Computed values

Compound, Space group, System, Theory, Remark, Result
Sn2CuAu, "P3m1, #156", uniaxial [0001] strain of -1%, LDA, doubtful, strain energy 1.065 meV atom⁻¹
Sn4SiGe5, "Imm2, #44", uniaxial [010] strain of -1.5%, MACE-MPA-0 (machine-learned potential), -, strain energy 1.161 meV atom⁻¹; applied uniaxial stress (σ > 0 for tension) -0.911 GPa
Pt8GeSi7, "Pm, #6", +3% [100]/[001] shear strain, MACE-MPA-0 (machine-learned potential), -, strain energy 4.048 meV atom⁻¹; shear stress 2.797 GPa
Ti2SrCaO6, "Pmm2, #25", (001) plane strained biaxially by -1%, PET-OMat-S (machine-learned potential), -, strain energy 1.183 meV atom⁻¹; mean in-plane stress σ_∥ (positive = tensile) -1.241 GPa